crystal & symmetry & functional & calculated E$_{g}$ [eV] & experiment \\
\hline
rhombohedral LaSe$_{2}$Tl & No. 166 & r²SCAN+rVV10 & 1.9 & - \\
cubic potassium chlorostannate & - & r²SCAN+rVV10 & 2.9 & - \\
tetragonal BeGa$_{2}$Se$_{4}$ & No. 121 & DD-RSH-CAM with spin-orbit coupling & 2.6 & - \\
chalcopyrite copper thiogallate & No. 122 & DFT-HSE06 & 2.1 & band gap 2.43 eV \\